Simulation summary

Within hybrid DFT (HSE06), the neutral niobium vacancy (V_Nb) (site 4 of 4) in Nb2MoAlC2 in #156 (calculated in a cell of 48 atoms) (remark: doubtful: the cells may differ in a second way, such as a distortion that only some of them made, so their differences needn't come from the stated change) is found to have an electronic DOS in a window of about ±0.4 eV centered on the Fermi energy of 0.367 states/eV per atom.
Within DFT (r2SCAN), the Sr3Ni3Ga4(11-20) surface in #160 (20.5 Å thick film) is found to have a workfunction of 2.94 eV.